The reaction SiH4(g) + H* → SiH3* + H2(g) (exchange with a surface group; the molecule's Si atom gives one of its own H atoms to the leaving group, and takes the surface's) at a surface Ge atom on hydrogen-covered germanium (001) 2×1 surface (A = 2.56 nm² per surface cell) was studied in r²SCAN+rVV10, where its d(Si–Ge) at the TS (bond formed) equals 3.71 Å, its d(Si–H) at the TS (bond formed) equals 2.83 Å, its transition-state interatomic distance of the H–H bond made in the reaction equals 1.15 Å, its R(Si-H) in the transition-state geometry, shorter of the two bonds broken equals 1.52 Å, its R(Si-H) in the transition-state geometry, longer of the two bonds broken equals 1.65 Å and its d(Ge–H) at the TS (bond cleaved) equals 1.54 Å.

The etch step *MoCl3 + *Cl → MoCl4(g) (the Mo is an adatom, and takes Cl from the terrace) on Mo(110) with 0.9 Cl per nm² on its terrace (1.12 nm² cell) was studied in RPBE//r²SCAN+rVV10 (remark: not checked against measurements; the initial surface has a lower form; the open-shell product is less sure), where its overall reaction energy to the desorbed products equals 3.62 eV.